DFT results

Task: estimate the r²SCAN shifted to the HSE06 gap result for K2B12F12·2H2O (P21/c).
Answer: static refractive index n(0) 1.56, high-frequency dielectric constant ε∞ 2.42, RI at 589 nm 1.57, long-wavelength Δn 0.006, Δn at 589 nm 0.006 and constringence 55